At the r2SCAN level, Cd3Ni [Pm-3m, cubic] shows a bulk elastic modulus of 93 GPa.

According to rVV10, ZrTeFI [R3m, rhombohedral] has a bulk elastic modulus of 38 GPa.

At the PET-OMat-S (machine-learned potential) level, Cu5Nb3Ti2 [P4/mmm, tetragonal] shows a bulk elastic modulus of 137 GPa.

At the CHGNet 0.3.0 (machine-learned potential) level, PbNiK2O4 [P2/m, monoclinic] shows a bulk elastic modulus of 80 GPa.

According to r2SCAN, Cd3Y2Si2 [C2/m, monoclinic] has a bulk elastic modulus of 76 GPa.

According to PET-OMAD-S (machine-learned potential), Cd3BeS4 [I-42m, tetragonal] has a bulk elastic modulus of 67 GPa.

At the PET-OMAD-S (machine-learned potential) level, Ga3Pd4Hf [R-3m, rhombohedral] shows a bulk elastic modulus of 147 GPa.

According to rev-vdW-DF2, PtReS4 [C2/m] has a bulk elastic modulus of 58 GPa.